rev-vdW-DF2 run on MoF5 on Si-terminated hexagonal MoSi2(10-11) (remark: the surface itself rearranges) finished: minimum adsorbate–surface Mo–Si distance = 2.52 Å, shortest Mo(adsorbate)–Mo(surface) bond length = 2.96 Å, minimum adsorbate–surface F–Si distance = 1.72 Å, minimum adsorbate–surface F–Mo distance = 2.19 Å, length of the longest Mo-F bond within the adsorbed species = 2.28 Å
rev-vdW-DF2 run on MoCl on Si-terminated Mo5Si3(110) finished: minimum adsorbate–surface Mo–Si distance = 2.39 Å, shortest Mo(adsorbate)–Mo(surface) bond length = 3.02 Å, d_Mo–Cl of the adsorbed species = 2.26 Å